Q: What does r2SCAN-D4//ωB97X-D3(BJ) give for the gas-phase ion-pair formation e⁻ + SiCl(NH2) → Si(NH2)⁺ + Cl⁻ + e⁻ (remark: not checked against measurements)?
A: The 0 K thermochemical threshold energy is 7.93 eV.

Task: estimate the PBE0-D3(BJ)//ωB97X-D3(BJ) result for the gas-phase dissociative ionization e⁻ + InMe2(CH2tBu) → InMe2 + CH2tBu⁺ (rearranged) + 2 e⁻ (remark: not checked against measurements).
Answer: 0 K thermochemical threshold energy 8.90 eV

Q: What does CCSD(T)//ωB97X-D3(BJ) give for gas-phase negative ion formation via e⁻ + TiHF → TiH⁻ + F (remark: not checked against measurements)?
A: The 0 K thermochemical threshold energy is 5.66 eV.

Q: What does CCSD(T)//ωB97X-D3(BJ) give for the gas-phase ion-pair formation e⁻ + CH2NHMe → NHMe⁺ (rearranged) + CH2⁻ + e⁻ (parent molecule: methylaminomethyl radical) (remark: not checked against measurements)?
A: The 0 K thermochemical threshold energy is 9.51 eV.

Task: estimate the PBE0-D3(BJ)//ωB97X-D3(BJ) result for dissociative attachment of a free electron to an isolated ReCl molecule producing Re and Cl⁻ (remark: not checked against measurements; includes a large, rough spin-orbit shift; a ground state's spin is unsure).
Answer: 0 K thermochemical threshold energy -0.03 eV

Q: What does B2GP-PLYP-D3(BJ)//ωB97X-D3(BJ) give for the gas-phase dissociative ionization e⁻ + GaMe(SMe) → GaMe + SMe⁺ + 2 e⁻ (remark: not checked against measurements)?
A: The 0 K thermochemical threshold energy is 10.98 eV.

Q: What does ωB97M-V//ωB97X-D3(BJ) give for the gas-phase dissociative electron attachment e⁻ + WOCl4(SMe2) → WCl4(SMe2)⁻ + O (remark: not checked against measurements)?
A: The 0 K thermochemical threshold energy is 3.27 eV.

Q: What does PBE0-D3(BJ)//ωB97X-D3(BJ) give for the capture of a free electron by vapor-phase Al(NCO)2 with dissociation to Al(NCO)⁻ + NCO (remark: not checked against measurements)?
A: The 0 K thermochemical threshold energy is 2.96 eV.

Task: estimate the B2GP-PLYP-D3(BJ)//ωB97X-D3(BJ) result for the gas-phase ion-pair formation e⁻ + GeMe(OMe)3 → GeMe(OMe)2⁺ + OCH3⁻ + e⁻ (remark: not checked against measurements).
Answer: 0 K thermochemical threshold energy 9.02 eV

Task: estimate the PBE0-D3(BJ)//ωB97X-D3(BJ) result for the process MnCl(CO)4(g) + e⁻ → Mn(CO)4(g) + Cl⁺(g) + 2e⁻ (remark: not checked against measurements; a ground state's spin is unsure).
Answer: 0 K thermochemical threshold energy 16.67 eV

Q: What does PBE0-D3(BJ)//ωB97X-D3(BJ) give for the gas-phase dissociative electron attachment e⁻ + SiCl(NHMe) → Si(NHMe)⁻ + Cl (remark: not checked against measurements; a ground state's spin is unsure)?
A: The 0 K thermochemical threshold energy is 4.32 eV.

Q: What does ωB97M-V//ωB97X-D3(BJ) give for the reaction BH(NH3)(g) + e⁻ → BH⁻(g) + NH3⁺(g) + e⁻ (remark: not checked against measurements; a ground state's spin is unsure)?
A: The 0 K thermochemical threshold energy is 10.65 eV.

Task: estimate the r2SCAN-D4//ωB97X-D3(BJ) result for the gas-phase ion-pair formation e⁻ + Ti(vinyl)4 → Ti(vinyl)3⁺ + C2H3⁻ + e⁻ (remark: not checked against measurements).
Answer: 0 K thermochemical threshold energy 8.12 eV

Task: estimate the ωB97M-V//ωB97X-D3(BJ) result for the gas-phase dissociative electron attachment e⁻ + ZrCpCl2 → ZrCpCl + Cl⁻ (remark: not checked against measurements).
Answer: 0 K thermochemical threshold energy 1.59 eV

Task: estimate the PBE0-D3(BJ)//ωB97X-D3(BJ) result for the gas-phase ion-pair formation e⁻ + CoI(CO)2 → Co(CO)2⁺ + I⁻ + e⁻ (remark: not checked against measurements).
Answer: 0 K thermochemical threshold energy 6.71 eV

Task: estimate the ωB97M-V//ωB97X-D3(BJ) result for the gas-phase dissociative electron attachment e⁻ + CoBr(CO)3 → Co(CO)3 + Br⁻ (remark: not checked against measurements; a ground state's spin is unsure).
Answer: 0 K thermochemical threshold energy -0.19 eV